* amorphous SiO2 with 4.1 OH per nm², reaction O-H* + Ru(EtCp)(dmpd) → O-Ru(EtCp)* + Hdmpd (Ru(EtCp)(dmpd) = (2,4-dimethylpentadienyl)(ethylcyclopentadienyl)ruthenium) at a full inhibitor layer of (dimethylamino)trimethylsilane (bound by SiMe3(NMe2) + H* → SiC3H9* + C2H7N; 2.8 per nm²), less one molecule per cell,, 1.45 nm² cell, gas at 10 Pa: transition-state theory on rev-vdW-DF2//r2SCAN+rVV10 (remark: not checked against measurements; from a constrained structure, not a true saddle; one patch of a glass that a learned potential made; the slab has a lower form; the top may be a constrained point on the way into the layer; with estimated vibrations) log10(r_net / s⁻¹) per site at 150 °C, competing reactions neglected -16.5, log10(r_net / s⁻¹) per site at 250 °C, competing reactions neglected -13.7, log10(r_net / s⁻¹) per site at 350 °C, competing reactions neglected -11.7